Computed values

r2SCAN+rVV10 run on Ir(111)-(2×2) with 0.25 ML of O in fcc sites, surface Ir atom (bonded to 9 Ir, and to Cl of the adsorbate; 1.2 Å below the adsorbate-free surface's top heavy atom; one of 2 alike) beside intact adsorbed ZrCl4, areal coverage of 0.98 per square nanometer finished: shortest Ir–Ir bond = 2.70 Å, longest Ir–Ir bond length = 2.75 Å, Ir–Cl bond length to the adsorbate = 2.43 Å